First-principles data

acetic acid adsorbed on hydroxylated α-Al2O3(0001), with 15.3 bridging OH per nm², adsorbed without dissociation, 0.73/nm²
functional: r2SCAN+rVV10
surface deformation energy: 0.14 eV
deformation energy of the adsorbate: 0.20 eV
interaction energy of the strained adsorbate and surface in the distortion/interaction analysis: -1.37 eV
ΔEc,nl on adsorption (nonlocal dispersion term): -0.19 eV

AlMe3 adsorbed on α-quartz SiO2(10-10) with 7.6 vicinal silanols per nm², adsorbed without dissociation, 0.76/nm²
functional: r2SCAN+rVV10
surface deformation energy: 0.35 eV
deformation energy of the adsorbate: 0.26 eV
interaction energy of the strained adsorbate and surface in the distortion/interaction analysis: -1.76 eV
ΔEc,nl on adsorption (nonlocal dispersion term): -0.31 eV

MoCl5 on clean Si(100)-p(2×2) with buckled dimers, adsorbed without dissociation, 0.85/nm²
functional: r2SCAN+rVV10
remark: at best metastable, as a reacted form is lower in r2SCAN+rVV10
surface deformation energy: 1.12 eV
deformation energy of the adsorbate: 2.19 eV
interaction energy of the strained adsorbate and surface in the distortion/interaction analysis: -7.87 eV
ΔEc,nl on adsorption (nonlocal dispersion term): -0.53 eV
zero-point energy change upon adsorption (ΔZPE): 0.02 eV
highest normal-mode wavenumber of the adsorbate in the harmonic approximation: 395 1/cm

H2O2 adsorbate on a fluorinated m-HfO2(-111) slab, 18.3 F atoms/nm², adsorbed without dissociation, 0.76/nm²
functional: r2SCAN+rVV10
remark: the surface is metastable, as it has a lower form; a bond of the surface opens
surface deformation energy: 0.49 eV
deformation energy of the adsorbate: 0.04 eV
interaction energy of the strained adsorbate and surface in the distortion/interaction analysis: -1.65 eV
ΔEc,nl on adsorption (nonlocal dispersion term): -0.22 eV
zero-point energy change upon adsorption (ΔZPE): 0.08 eV
highest normal-mode wavenumber of the adsorbate in the harmonic approximation: 3719 1/cm

EtOH adsorbed on Ru(0001), with a quarter layer of O in hcp hollows (2×2), adsorbed without dissociation, 0.99/nm²
functional: r2SCAN+rVV10
surface deformation energy: 0.05 eV
deformation energy of the adsorbate: 0.04 eV
interaction energy of the strained adsorbate and surface in the distortion/interaction analysis: -1.32 eV
ΔEc,nl on adsorption (nonlocal dispersion term): -0.34 eV